Compound, Case, Theory, Remark, Result
N dangling bond (backed by two Ga and one Al) near the interface of Si3N4 on the polar faces of Al0.25Ga0.75N, "0.8 Å into the Al0.25Ga0.75N from interface 2, the N face, (000-1), of Al0.25Ga0.75N against Si3N4, total charge 0, reaction: N-H + H′2 → N-H′ + HH′", HISS, "one path at one site in one model; more than one step, with one saddle converged; not checked against measurements", "energy barrier from the initial state to the transition state 2.19 eV; back-reaction barrier, E_b,rev 2.19 eV"
gas-phase reaction SiF4 + (CH3)2NNH2 → SiF3NHN(CH3)2 + HF, -, r²SCAN-D4//ωB97X-D3(BJ), the same calculation in ωB97M-V missed its lab check on activation energies, singlet TS enthalpy relative to isolated reactants (T = 298 K) 91.1 kJ mol⁻¹
wurtzite-phase Al0.86Sc0.14N (0001) layer between two grounded Nb-terminated NbN (111) contacts, "film thickness: 8 cation planes, alloy order: zigzag minority-cation chains, electrodes: rock-salt NbN strained to the film, interfaces: abrupt, single domain, plane order: tail to head of P", r²SCAN+rVV10, not checked against measurements, "polar cation–anion offset (out of plane, cation plane no. 1) 0.60 Å; polar cation–anion offset (out of plane, cation plane no. 2) 0.57 Å; polar cation–anion offset (out of plane, cation plane no. 3) 0.58 Å; polar cation–anion offset (out of plane, cation plane no. 4) 0.58 Å; polar cation–anion offset (out of plane, cation plane no. 5) 0.58 Å; polar cation–anion offset (out of plane, cation plane no. 6) 0.58 Å"
short-circuited SrVO3(001)/ZrO2(001)/SrVO3(001) capacitor with a polar Pca2_1 film and VO2-terminated electrodes, "thickness 8 cation planes, electrode cubic perovskite SrVO3 matched to the film lattice, ideal abrupt monodomain model, polarization measured from the cubic fluorite reference", PBEsol with a finer k-mesh on r²SCAN+rVV10 geometries, the same calculation in r2SCAN+rVV10 missed its lab check; the electrode is strained by up to 6.3%; an electrode reconstructed; sensitive to spin; includes any change in the interface's bonding, Φ_n(P away from electrode) − Φ_n(P toward electrode) -1.38 eV